DFT results

Zn3Cd3S2Te4 in Cm, monoclinic by evGW0@r²SCAN → computed minimum vertical band gap 1.296 eV
Ga2HgSe4 in P-42m, tetragonal by HISS (remark: without LO-TO splitting) → highest optical phonon frequency at Γ 277 1/cm
Cu2CdSrAs2 in P-3m1, trigonal by PET-OMat-S (machine-learned potential) → Hill shear modulus 22.13 GPa, Young's modulus (Voigt–Reuss–Hill average) 59.70 GPa, C11 144.4 GPa, C12 59.59 GPa, C13 36.07 GPa, C33 77.74 GPa
Al3GaAsSb3 in R3m, rhombohedral, -3% axial strain in the [1-100] direction by DFT (PBEsol) (remark: without LO-TO splitting) → highest optical phonon frequency at Γ 353 1/cm
CsSiH2 in C2, monoclinic by DFT (r2SCAN) → average distance from Cs to its 5 nearest neighbors 3.163 Å
fergusonite NbLaO4, (001) biaxial strain, ε = +1.2% by DFT (r2SCAN) → lowest optical phonon frequency at Γ (imaginary shown as negative) 87.96 1/cm, mean clamped-ion dielectric constant 4.340, static refractive index n(0) averaged over directions 2.083; vs experiment: unstrained NbLaO4 (fergusonite, C2/c): refractive index 2.094 (single crystal, middle principal value)
B2CTe in I-42d, tetragonal by GW (G₀W₀@HSE06) → computed minimum vertical band gap 1.166 eV
Mo3S2SeTe3 in Cm, monoclinic, at a pressure of 6 GPa by rVV10 → lowest optical phonon frequency at Γ (imaginary shown as negative) 79.50 1/cm
Hf3TiIr4 in Imm2 by DFT (PBEsol) → density of states within about 0.4 eV of the Fermi energy 0.681 states/eV per atom, Hill shear modulus 57.46 GPa, Young's modulus (Voigt–Reuss–Hill average) 158.5 GPa, highest Γ-point phonon frequency of the simulation cell 240.4 1/cm, TiIr–HfIr mixing energy (Cmmm endmembers as reference) 22.28 meV/atom, Hill-averaged Poisson ratio 0.379
Pd2Pt in Cmcm, orthorhombic, uniaxial ε_[001] = -4.5%, ε⊥ = 0 by DFT (r2SCAN) (remark: without LO-TO splitting) → highest optical phonon frequency at Γ 242 1/cm
Ag2MoWTa4 in Amm2, orthorhombic by PET-OMAD-S (machine-learned potential) → lowest optical phonon frequency at Γ (imaginary shown as negative) 67.76 1/cm
AlRh2Ta in P4/mmm, tetragonal, in the unit cell of WRh2Al by PBEsol+DMFT → computed bandgap energy 0.00 eV
Zn2Ba2AsSbF2 in P4mm, tetragonal, -1.5% axial strain in the [100] direction by hybrid DFT (HSE06) → atomic volume 22.9 Å3/atom
TlTeH in P-1, triclinic by rVV10 → crystallographic density Dx 6.201 g/cc, mean NN distance 2.222 Å, a-axis length 4.554 Å, cell length b 4.555 Å, cell parameter along the c axis 9.886 Å, mean distance d_avg of the 4 nearest atoms from the Tl site 2.971 Å
GaTi5 in Cmmm, orthorhombic by hybrid DFT (HSE06) (remark: without LO-TO splitting) → highest optical phonon frequency at Γ 273 1/cm
NiRhWV in Pmmm, orthorhombic by DFT (PBEsol) (remark: without LO-TO splitting) → highest optical phonon frequency at Γ 278 1/cm
AlVTi2N2 in Imm2, orthorhombic by DFT (r2SCAN) → atomic volume 11.7 Å3/atom
Au2SiBi2 in P2_1/m, monoclinic by DFT (r2SCAN) → shear sound speed (polycrystalline) 1.086 km s⁻¹, θD from the mean sound velocity 124.8 K
Zn2CdMgO4 in P3m1, trigonal by r²SCAN+D3(BJ) → heat of formation -1.81 eV atom⁻¹
SnH3Cl in Cmc2_1, orthorhombic, at a pressure of 4 GPa by r²SCAN+D3(BJ) → atomic volume 14.4 Å3/atom
Al3Ga2P3As2 in Imm2, orthorhombic by SCAN (remark: doubtful: it includes the strain energy of another functional's geometry) → heat of formation -0.57 eV atom⁻¹
CrB-type CoY by DFT (r2SCAN) → atomic volume 20.1 Å3/atom
BiAg2SbSe4 in P2/m, monoclinic by MACE-MPA-0 (machine-learned potential) → atomic volume 24.9 Å3/atom
AgLa5 in P4/mmm, tetragonal, (110) biaxial strain, ε = +1% by hybrid DFT (HSE06) → lowest optical phonon frequency at Γ (imaginary shown as negative) 40.47 1/cm
SrCaCu2Ga2 in P-3m1 by DFT (PBEsol) → lowest optical phonon frequency at Γ (imaginary shown as negative) 73.64 1/cm
HgSnS in Pmn21 by PET-OMAD-S (machine-learned potential) (remark: without LO-TO splitting) → highest optical phonon frequency at Γ 246 1/cm
Cs3PS3 in R3m, rhombohedral, -0.75% axial strain in the [1-100] direction by BLYP (remark: doubtful: it relaxed to a cell whose proportions differ from the given one's by over 8%) → E(ε) − E(0) 0.033 meV/atom, σ (uniaxial, tension positive) -0.047 GPa
Na2MgZnSTe2 in Cm by DFT (PBEsol) → electron effective mass 0.18 m_e
Nb2Hf2CN2 in Imm2, orthorhombic by DFT (LDA) → atomic volume 12.4 Å3/atom
D022-Ga3Ti by DFT (PBEsol) → a-axis length 3.747 Å, cell parameter along the c axis 8.679 Å, crystallographic density Dx 7.006 g/cc, mean NN distance 2.649 Å; vs experiment: a = 3.789, c = 8.734 Å (D022)
Mo2O2IBr3 in P1, triclinic by hybrid DFT (HSE06) → computed bandgap energy 0.00 eV
Tl3Sr2BaS3Cl3 in Cm, monoclinic by SCAN → electron effective mass 0.36 m_e